DFT results

A vacancy of Al in θ-Al2O3 in C2/m (charge -2, spin 1/2, on the Al site with 4 O at a mean 1.77 Å, about Cs symmetry, nucleus: Al with 6 O at 1.80 to 2.09 Å, part of the defect, 6.34 Å from the atom with the most spin) was studied in r2SCAN on HSE06 geometries, where its quadrupole coupling constant CQ(²⁷Al) equals -11.6 MHz and its local spin population from Voronoi analysis equals 0.000 electrons.
Within DD-PBE0 on HSE06 geometries, P replacing Al in wurtzite aluminum nitride in P6_3mc, No. 186 (charge -3, spin 1/2, about C1 symmetry, nucleus: Al with 4 N at 1.85 to 1.90 Å, 5.64 Å from the atom with the most spin) (remark: this charge is never the stable one) is found to have a quadrupole coupling constant CQ(²⁷Al) of 3.27 MHz and a local spin population from Voronoi analysis of 0.003 electrons.
Al replacing Ge in tetragonal germania (charge 0, spin 1/2, about Cs symmetry, nucleus: Al with 6 O at 1.83 to 1.97 Å, part of the defect, 1.97 Å from the atom with the most spin) was studied in HSE06, where its quadrupole coupling constant CQ(²⁷Al) equals -4.06 MHz, its EFG asymmetry parameter η equals 0.07, its local spin population from Voronoi analysis equals -0.007 electrons, its l = 0 projected spin population in the atom's PAW sphere equals -0.002 electrons, its p-orbital spin population in the atom's PAW sphere equals -0.004 electrons and its d-projected spin magnetization within the atom's PAW sphere equals -0.002 electrons.